DFT results

## Ge$_{2}$S$_{3}$ in R-3
HISS results
computed minimum direct band gap: 1.246 eV